Computed values

| crystal | system | method | remark | ε(+3/+1) − E<sub>VBM</sub>, a-Hf<sub>0.5</sub>Zr<sub>0.5</sub>O<sub>2</sub> [eV] |
|---|---|---|---|---|
| oxygen vacancy with incorporated hydrogen near the interface between amorphous Hf<sub>0.5</sub>Zr<sub>0.5</sub>O<sub>2</sub> and the amorphous SiO<sub>2</sub> beneath it | within non-crystalline Hf<sub>0.5</sub>Zr<sub>0.5</sub>O<sub>2</sub>, 0.3 Å from interface no. 1 | TASK | one site in one model; the passivant doesn't stay bonded at the defect; includes a wider rearrangement of the stack; the same calculation in HSE06 missed its lab check | 1.74 |